First-principles data

Crystal & Space group & Theory & Energy of mixing from MgZnSnO4 and CdZnSnO4 in the Imma structure [meV/atom] \\
\hline
CdMgO$_8$Sn$_2$Zn$_2$ & C2/m & DFT (LDA) & 9.601 \\